Simulation summary

We ran r²SCAN+rVV10 on a Cl atom (in Cl3Ti; bonded to Ti, and to 2 W of the surface) of the adsorbed product of the step TiCl4 → TiCl3* + Cl* on W(110) with one threefold-site O atom per two top-layer W atoms (2×1 periodicity) (coverage 0.88 per nm²) (remark: the product may have lower forms) and found that its r(Cl-Ti) is 2.57 Å, its shortest adsorbate–surface Cl–W distance is 2.55 Å, its maximum bond length r_max(Cl–W_surf) is 2.77 Å and its vertical position with respect to the top non-H surface atom prior to adsorption is 1.1 Å.